Simulation summary

ZnTe, hydrogen interstitial next to a hydrogen interstitial, charge 0, nearly D2d symmetry, atom: the other of the defect's two H, with 1 H as neighbours by r2SCAN -> Einstein wavenumber ν̃_E in the stiffest direction with the remaining atoms held fixed 3014 cm⁻¹, Einstein wavenumber along the intermediate principal axis (all other atoms fixed) 484 cm⁻¹, lowest principal Einstein frequency of the atom with the rest of the lattice held fixed 359 cm⁻¹
cubic NbC (#225), substitutional scandium on the niobium site by PBEsol on r²SCAN geometries (remark: not checked against measurements; the ideal crystal is unstable in this method) -> dissolution energy of Sc with elemental bulk Sc and Nb as reference states -0.69 eV